Computed values

α-CaF2(110)/tetragonal BaO2(001) junction | r²SCAN+rVV10 | W_sep 0.88 J m-2 | shortest distance across the interface 2.28 angstrom | interface dipole barrier -0.35 eV
rhombohedral RbLuSe2(0001)/tetragonal CuInSe2(101) junction | r²SCAN+rVV10 | W_sep 0.38 J m-2 | shortest distance across the interface 3.35 angstrom | interface dipole barrier -3.61 eV
orthorhombic Sb2Se3(101)/trigonal CaZn2As2(10-11) junction | r²SCAN+rVV10 | W_sep 0.45 J m-2 | shortest distance across the interface 2.52 angstrom | interface dipole barrier 0.53 eV
Fd-3m HfW2(110) on P3121 Te(10-10) | r²SCAN+rVV10 (remark: this method failed a lab check: work of separation) | W_sep 3.35 J m-2
P3121 Te(10-10) on P63/m Si3N4(11-20) | r²SCAN+rVV10 | W_sep 1.38 J m-2 | shortest distance across the interface 2.04 angstrom | interface dipole barrier -3.12 eV
tetragonal BaTiO3(110)/cubic ZnSe(110) junction | r²SCAN+rVV10 | W_sep 1.05 J m-2 | shortest distance across the interface 2.01 angstrom | interface dipole barrier -1.88 eV
hexagonal close-packed Lu(10-11)/monoclinic Y2SiO5(10-1) junction | r²SCAN+rVV10 (remark: this method failed a lab check: work of separation) | W_sep 1.93 J m-2
P63/mmc Zr(10-10) on P3121 Se(10-10) | r²SCAN+rVV10 (remark: this method failed a lab check: work of separation) | W_sep 5.38 J m-2
Ag(111) on a diamond-type C(110) substrate | r²SCAN+rVV10 (remark: this method failed its lab check) | W_sep 1.98 J m-2 | effective work of adhesion min(W_sep, 2γ_metal) 1.98 J m-2 | θc 53 °; vs experiment: Ag on C (graphite): work of adhesion = 0.26 J/m² (1253 K, liquid metal, contact angle)
cubic ZrMo2(110)/orthorhombic V3B4(001) junction | r²SCAN+rVV10 | W_sep 4.80 J m-2 | shortest distance across the interface 2.31 angstrom | V_CPD -0.27 eV
orthorhombic Ba2PdF6(100)/cubic ZnGa2O4(100) junction | r²SCAN+rVV10 | W_sep 2.20 J m-2 | shortest distance across the interface 1.95 angstrom | interface dipole barrier -2.64 eV
rhombohedral BiFeO3(11-20)/cubic SrTiO3(110) junction | r²SCAN+rVV10 | W_sep 2.72 J m-2 | shortest distance across the interface 1.91 angstrom | interface dipole barrier 0.60 eV
monoclinic Y2SiO5(10-1)/cubic YNiBi(100) junction | r²SCAN+rVV10 | W_sep 1.38 J m-2 | shortest distance across the interface 1.86 angstrom | interface dipole barrier -1.27 eV
Cu(001) on a tungsten carbide-type TaN(10−10) substrate | r²SCAN+rVV10 | W_sep 2.11 J m-2 | effective work of adhesion min(W_sep, 2γ_metal) 2.11 J m-2 | θc 88 ° | interface distance d_int 1.90 angstrom
hexagonal ZnS(0001)A [4H polytype]/tetragonal TeO2(110) junction | r²SCAN+rVV10 | W_sep 0.95 J m-2 | shortest distance across the interface 1.89 angstrom | interface dipole barrier -0.03 eV
Pt(111) on a baddeleyite-type HfO2(−111) substrate | r²SCAN+rVV10 (remark: this method failed a lab check: a work of adhesion's change between two substrates) | W_sep 1.26 J m-2 | effective work of adhesion min(W_sep, 2γ_metal) 1.26 J m-2 | θc 114 °